r2SCAN-L run on Cd3HgSb4As4 (R3m) (remark: doubtful: it includes the strain energy of another functional's geometry) finished: excess enthalpy over a mechanical mixture of R3m HgSbAs and R3m CdSbAs = 10.66 meV atom⁻¹